Simulation summary

r2SCAN+SOC predicts that tetragonal Mg₃Pt₄Al (space group I4/mmm, No. 139) has a density of states within about 0.2 eV of the Fermi level of 0.200 states/eV per atom.
DFT (LDA) predicts that orthorhombic Zr₃CuN (space group Cmcm, No. 63) has a density of states within about 0.2 eV of the Fermi level of 0.689 states/eV per atom.
rev-vdW-DF2 gives NbSn2S4Se2 (space group P3m1) (on the lattice of NbMo2S4Se2) a density of states within about 0.2 eV of the Fermi level of 0.589 states/eV per atom.
DFT-HSE06 predicts that monoclinic Pd₂PtGa₂ (space group C2, No. 5) has a density of states within about 0.2 eV of the Fermi level of 0.160 states/eV per atom.
DFT-PBEsol gives K2RuF6 (space group P-3m1) a density of states within about 0.2 eV of the Fermi level of 0.823 states/eV per atom, a spin polarisation near the Fermi level of -100 %, a shear modulus (Hill average) of 10.83 GPa, a Young's modulus (Hill average) of 28.80 GPa, an elastic constant C11 of 52.15 GPa and an elastic constant C12 of 23.07 GPa.
DFT-PBEsol gives Hf2Nb2Ge3 (space group C2/m) a density of states within about 0.2 eV of the Fermi level of 0.391 states/eV per atom.
r2SCAN+rVV10 predicts that cubic Hf₃Fe (space group Pm-3n, No. 223) (remark: not the ground state) has a density of states within about 0.2 eV of the Fermi level of 1.110 states/eV per atom, a spin polarisation near the Fermi level of 3.27 % and a largest spin moment on one atom of 2.734 μB.
DFT-PBEsol predicts that triclinic MnAu₂Ag₆ (space group P-1, No. 2) (-2% strain applied along the [100] axis) has a density of states within about 0.2 eV of the Fermi level of 0.356 states/eV per atom, a spin polarisation near the Fermi level of -19.74 %, a largest spin moment on one atom of 4.066 μB and a uniaxial stress, positive in tension of -1.088 GPa.
DFT-r2SCAN predicts that hexagonal HoCo₃B₂ (space group P6/mmm, No. 191) (remark: doubtful) has a density of states within about 0.2 eV of the Fermi level of 0.968 states/eV per atom and a spin polarisation near the Fermi level of -66.35 %.
r2SCAN+SOC predicts that trigonal Mg₆Ir₂Ag (space group P-3m1, No. 164) has a density of states within about 0.2 eV of the Fermi level of 0.401 states/eV per atom.
TM gives tetragonal Cu₂O (space group P4₂/mnm, No. 136) a density of states within about 0.2 eV of the Fermi level of 0.148 states/eV per atom.
DFT-r2SCAN gives tetragonal Co₂Pt₃Ni₂ (space group I4mm, No. 107) (+2.4% axial strain along [110] at fixed cross-section) (remark: doubtful: the cells may be in different spin or electronic states, so their differences needn't come from the stated change) a density of states within about 0.2 eV of the Fermi level of 0.984 states/eV per atom, a spin polarisation near the Fermi level of -66.04 %, a largest spin moment on one atom of 2.219 μB, an energy relative to the unstrained cell of 9.323 meV/atom and a uniaxial stress, positive in tension of 7.147 GPa.
DFT-PBEsol predicts that hexagonal close-packed Sn has a density of states within about 0.2 eV of the Fermi level of 0.511 states/eV per atom and a mean Fermi velocity of 12.43 10⁵ m/s.
DFT (LDA) gives cubic Cd₂Pb (space group Fm-3m, No. 225) (using the Mg₂Pb cell parameters) a density of states within about 0.2 eV of the Fermi level of 0.295 states/eV per atom and a mean Fermi velocity of 10.33 10⁵ m/s.
DFT-PBEsol gives VCoGe (space group I4mm) a density of states within about 0.2 eV of the Fermi level of 0.732 states/eV per atom, a mean Fermi velocity of 1.881 10⁵ m/s, a shear modulus (Hill average) of 74.86 GPa, a Young's modulus (Hill average) of 200.5 GPa, an elastic constant C11 of 304.1 GPa and an elastic constant C12 of 140.1 GPa.
DFT-HSE06 predicts that rhombohedral Ga₃Ge₂ (space group R-3m, No. 166) (using the Ga₃Sn₂ cell parameters) has a density of states within about 0.2 eV of the Fermi level of 0.416 states/eV per atom.
DFT (LDA) gives cubic RhLi₇ (space group Fm-3m, No. 225) (shear strain of +3.38% between the [001] and [110] directions) a density of states within about 0.2 eV of the Fermi level of 0.401 states/eV per atom, an energy relative to the unstrained cell of 1.082 meV/atom and a shear stress of 0.701 GPa.
OFR2 gives tetragonal LaRhNiSnSb (space group P4/nmm, No. 129) a density of states within about 0.2 eV of the Fermi level of 0.626 states/eV per atom.
DFT-r2SCAN gives tetragonal Nd₂Ir₃RhGe₄ (space group P-4m2, No. 115) (at 5 GPa) a density of states within about 0.2 eV of the Fermi level of 0.493 states/eV per atom.
DFT-PBEsol predicts that ThCr2Si2-type BaRh₂As₂ has a density of states within about 0.2 eV of the Fermi level of 0.640 states/eV per atom.
DFT (LDA) gives Zr3Ni (space group Pm-3n) a density of states within about 0.2 eV of the Fermi level of 1.336 states/eV per atom.
DFT (LDA) gives hexagonal TiPt₂CoGe₂ (space group P-6m2, No. 187) a density of states within about 0.2 eV of the Fermi level of 0.986 states/eV per atom, a spin polarisation near the Fermi level of -1.79 % and a largest spin moment on one atom of 0.168 μB.
r2SCAN+SOC predicts that tetragonal VRh (space group P4/mmm, No. 123) (+2% axial strain along [100] at fixed cross-section) has a density of states within about 0.2 eV of the Fermi level of 1.079 states/eV per atom, a mean Fermi velocity of 4.361 10⁵ m/s, an energy relative to the unstrained cell of 6.808 meV/atom and a uniaxial stress, positive in tension of 7.925 GPa.
OFR2 gives monoclinic Pd₅Sn (space group C2/m, No. 12) (using the Au₅Sn cell parameters) a density of states within about 0.2 eV of the Fermi level of 0.771 states/eV per atom.
DFT-r2SCAN predicts that Ni3Si (space group Pm-3m) (+3.6% shear strain between [110] and [001]) has a density of states within about 0.2 eV of the Fermi level of 0.548 states/eV per atom, a mean Fermi velocity of 1.579 10⁵ m/s, an energy relative to the unstrained cell of 6.332 meV/atom and a shear stress of 5.397 GPa.
MS-PBEl predicts that tetragonal Sc₂Ni₃MnGe₄ (space group P-4m2, No. 115) has a density of states within about 0.2 eV of the Fermi level of 0.520 states/eV per atom, a spin polarisation near the Fermi level of 4.27 % and a largest spin moment on one atom of 2.680 μB.
DFT-r2SCAN predicts that tetragonal Ba₂IrO₄ (space group I4/mmm, No. 139) (biaxially strained by -0.8% in the (100) plane) has a density of states within about 0.2 eV of the Fermi level of 0.494 states/eV per atom, an energy relative to the unstrained cell of 1.286 meV/atom and a mean in-plane stress, positive in tension of -1.738 GPa.
rev-vdW-DF2 predicts that trigonal Nb₂VS₄Te₂ (space group P3m1, No. 156) has a density of states within about 0.2 eV of the Fermi level of 0.907 states/eV per atom, a spin polarisation near the Fermi level of 1.92 % and a largest spin moment on one atom of 0.838 μB.
DFT-PBEsol gives rhombohedral CdMn₃Se₂Te₂ (space group R3m, No. 160) (remark: not the ground state) a density of states within about 0.2 eV of the Fermi level of 0.381 states/eV per atom, a spin polarisation near the Fermi level of -64.70 % and a largest spin moment on one atom of 4.359 μB.
rSCAN gives EuGe2-type BaSi₂ (+1.6% strain applied along the [11-20] axis) a density of states within about 0.2 eV of the Fermi level of 0.290 states/eV per atom and a mean Fermi velocity of 5.797 10⁵ m/s.
DFT-r2SCAN gives GdRhGa (space group P-62m) a density of states within about 0.2 eV of the Fermi level of 0.632 states/eV per atom, a spin polarisation near the Fermi level of 6.07 % and a largest spin moment on one atom of 6.844 μB.
BLYP+SOC predicts that tetragonal CrRu₆Sn (space group P4/mmm, No. 123) has a density of states within about 0.2 eV of the Fermi level of 1.290 states/eV per atom.